First-principles data

Task: estimate the ωB97X-D3(BJ) result for the gas-phase protolysis Rh(C2H4)2Cp + CH3C(O)OH → Rh(CH3C(O)O)(C2H4)2 + CpH.
Answer: Rh-O distance (new bond in the first product) 2.12 Å, Rh-O Mayer bond order (new bond in the first product) 0.81, Hirshfeld charge on the Rh in the first product 0.38 e, H-C distance (new bond in the second product) 1.11 Å and H-C Mayer bond order (new bond in the second product) 0.92